| compound | space group | case | method | q$_{Bader}$(La) for one atom 4.1 Å from the defect center [e] | avg. Bader charge (2 O sites, 4.3 Å from defect center) [e] | q$_{Bader}$(La) for one atom 4.3 Å from the defect center [e] | q$_{Bader}$(O) for one atom 4.4 Å from the defect center [e] | q$_{Bader}$(La) for one atom 4.4 Å from the defect center [e] | q$_{Bader}$(O) for one atom 5.1 Å from the defect center [e] |
|---|---|---|---|---|---|---|---|---|---|
| hexagonal La$_{2}$O$_{3}$ | P$\bar{3}$m1, no. 164 | hydrogen–oxygen defect pair ($\mathrm{H_{i}}$–$\mathrm{O_{i}}$), +1 charge state, on the 6-fold coordinated O site (O–La = 2.73 Å) | DFT-r2SCAN | 2.09 | -1.37 | 2.09 | -1.37 | 2.10 | -1.35 |